| Crystal | Case | Theory | Remark | log10 uptake rate ratio (bare Si to Si3N4) at 400 °C | log10 uptake rate ratio (bare Si to Si3N4) at 500 °C |
|---|---|---|---|---|---|
| bare Si(100), with buckled dimers (p(2×2)) versus amorphous Si3N4 with 4.3 NH2 and 4.3 NH per nm² | initial uptake of methylsilane with no inhibitor, precursor at 10 Pa | transition-state theory on HSE06-D3(BJ)//r2SCAN+rVV10 (no better than guessing on published processes) | r2SCAN+rVV10 missed its lab check on sticking probabilities; first steps on ideal surfaces, not a film's selectivity; one patch of a glass that a learned potential made; the slab has a lower form; this approach missed its lab check on selectivity; uptake on bare Si may be too low | 10.8 | 9.5 |